Simulation summary

We ran RPBE//rev-vdW-DF2 on Al(Me-amd) adsorbed on Ru(10-15) (Me-amd: N,N'-dimethylacetamidinate) (remark: the same calculation in rev-vdW-DF2 missed its lab check) and found that its formation energy relative to Al(s), CH4(g), NH3(g) and H2(g) is 2.73 eV. We ran r²SCAN+rVV10//rev-vdW-DF2 on MoF on I-precovered Mo(110) (6.2 I/nm²) (surface cell area 1.12 nm²) (remark: the same calculation in rev-vdW-DF2 missed its lab check on clean surfaces) and found that its E_form (ref. Mo(s), HF(g), H2(g)) is 0.22 eV and its change in E_ads with respect to the pristine surface (positive = less strongly bound) is 0.64 eV. When CH3N adsorbed on the Si-terminated TiSi(210) surface (b < c < a) is calculated with RPBE//rev-vdW-DF2 (remark: the same calculation in rev-vdW-DF2 missed its lab check), the formation energy (gas-phase references: CH4, NH3, H2) is 0.71 eV. When the O-site N dopant in amorphous InGaZnO (In/Ga/Zn = 5/1/6) (nearest neighbors of the original O atom: Zn (1.99 Å), In (2.05 Å), Zn (2.12 Å), In (2.31 Å), EF = EC, vs. ½N2 and ½O2) is calculated with DFT-r2SCAN (remark: a learned potential made the glass; not checked against measurements, and a related check on crystals missed; a single hole may be bound too weakly; one site in one model), the defect formation energy, q = 0 is 4.31 eV. We ran RPBE//rev-vdW-DF2 on Ir(CH3C(O)CC(CH3)O)(acac)2 adsorbed on Ir(211) (acac: acetylacetonate) (remark: the same calculation in rev-vdW-DF2 missed its lab check) and found that its formation energy relative to Ir(s), CH4(g), H2O(g) and H2(g) is 20.12 eV. We ran RPBE//rev-vdW-DF2 on SiCl* on the Si-terminated RhSi(011) surface (MnP structure type, axes b < a < c) (remark: the same calculation in rev-vdW-DF2 missed its lab check) and found that its formation energy (gas-phase references: SiH4, HCl, H2) is -1.18 eV. We ran HISS on interstitial H in amorphous In-Ga-Zn oxide (In:Ga:Zn = 1:3:6) (mean over sites, Fermi level at the conduction band minimum, against ½H2) (remark: a learned potential made the glass; not checked against measurements) and found that its defect formation energy, q = +1 is -0.16 eV and its formation energy in charge state -1 (hydride configurations only for charge -1) is 0.36 eV. We ran rev-vdW-DF2 on SiCl3/NiSi2(111) (Si-terminated) (remark: this method missed its lab check) and found that its formation energy (gas-phase references: HCl, SiH4, H2) is -3.32 eV. When chlorine incorporated in place of oxygen in an amorphous Ga-Zn-O network (Ga-to-Zn ratio of 2 to 1) (on a threefold O site with Ga (1.84, 1.88 Å) and Zn (1.96 Å) neighbors in the defect-free host, Fermi energy at the conduction band edge, with respect to ½Cl2 and ½O2) is calculated with DFT-r2SCAN (remark: a learned potential made the glass; not checked against measurements; one site in one model), the defect formation energy, q = +1 is 1.95 eV. When CH2NC(CH3)NC adsorbed on the Rh(111) surface is calculated with rev-vdW-DF2 (remark: this method missed its lab check), the formation energy (gas-phase references: CH4, NH3, H2) is 4.21 eV. When atomic Si on the mixed Al/Rh-terminated RhAl(110) surface is calculated with rev-vdW-DF2 (remark: this method missed its lab check), the energy of formation from SiH4(g) and H2(g) is -0.46 eV. When CNH2 adsorbed on Si-terminated tetragonal MoSi2(112) is calculated with RPBE//rev-vdW-DF2 (remark: the same calculation in rev-vdW-DF2 missed its lab check), the formation energy (gas-phase references: CH4, NH3, H2) is 2.17 eV.